At the hybrid DFT (HSE06) level, H at an interstitial site neighboring a substitutional vanadium impurity at the Si site in 4H-SiC (space group P63mc, No. 186) (4H polytype, charge +1, spin 1/2, on the quasi-cubic site of Si, about C1 symmetry, nucleus: C with 3 Si at 1.86 Å and 1 V at 1.98 Å, 1.98 Å from the atom with the most spin) shows a ¹³C Fermi contact term a of -12.5 MHz, a dipolar ¹³C hyperfine coupling constant T (A∥ = a_iso + 2T) of 3.93 MHz, a net spin within the atom's Voronoi cell of 0.021 electrons, a s-orbital spin population in the atom's PAW sphere of -0.002 electrons and an integrated p spin density inside the atomic PAW sphere of 0.004 electrons.
At the PBEsol on HSE06 geometries level, the Sn_C–B_C complex in cubic diamond (C) (charge 0, spin 1/2, about C3v symmetry, nucleus: C with 3 C at 1.50 to 1.51 Å and 1 Sn at 1.89 Å, 3.16 Å from the atom with the most spin, mean of 3 alike) shows a ¹³C Fermi contact term a of 3.55 MHz, a dipolar ¹³C hyperfine coupling constant T (A∥ = a_iso + 2T) of 3.94 MHz and a net spin within the atom's Voronoi cell of 0.030 electrons.